Calculated properties

At the r²SCAN+U level, NaPuMoO4(SO4) (I-4) shows an opposite-spin valence band edge below the VBM of 2.35 eV and an energy of the other spin channel's band edge above the conduction band minimum of 0.56 eV.

According to r²SCAN, Au4Ga2Sn5 (C2/m) has a plasma frequency ωp of 6.68 eV, a √⟨v_F²⟩ of 9.78 ×10⁵ m/s, a product of electrical resistivity ρ and carrier mean free path λ of 11.4 ×10⁻¹⁶ Ω m², a smallest principal plasma frequency of 6.32 eV, a maximum Drude plasma frequency of 7.16 eV and a ρ × λ (best axis) of 10.1 ×10⁻¹⁶ Ω m².

According to r²SCAN, Sc2Pd3Au2 (C2/m) has a principal component of the electric field gradient at the scandium site of 0.86 ×10²¹ V/m², a quadrupole asymmetry parameter for scandium of 0.47, a magnitude of the Sc quadrupole coupling constant of 4.60 MHz and a highest ν_NQR(Sc) of 0.962 MHz.

At the HSE level, Ni4O9P2 (P21/c, monoclinic) shows a maximum absolute local magnetic moment on Ni (atomic-sphere integration) of 1.73 μ_B.